Calculated properties

r2SCAN predicts that a neutral O vacancy (VO) in triclinic AuSm3O6 (No. 2) (remark: 4f moments left out) has a change of the net moment by a vacancy of 0.00 μB.